B$_{16}$Co$_5$(001) surface in Pmma, terminated by B (out of 3 B), with B, 2 Co, half a layer of B, 2 B, 4 B, 2 B (out of 3 B) and 2 B beneath by DFT (r2SCAN) → directionally averaged tensile surface stress 1.8 N/m
ZnSn$_{0.875}$Ge$_{0.125}$P$_2$ in I$\bar{4}$2d, randomly substituted solid solution by hybrid DFT (HSE06) → computed energy gap 1.7 eV
monoclinic hafnium dioxide in P2$_1$/c, sulfur–sulfur complex (S$_{\mathrm{O}}$–S$_{\mathrm{O}}$) by PBE0 (remark: a level of S_O–S_O may be missing) → ε(4+/2+) − E$_v$ 1.90 eV, ε(2+/0) − E$_v$ 2.84 eV, acceptor ionization energy (0/−) 5.90 eV
AgBiSe$_3$Sr(100) surface in P2$_1$/m, Ag-terminated, with Se beneath, from the bulk band edges by r2SCAN+rVV10 → CBM depth below vacuum 3.9 eV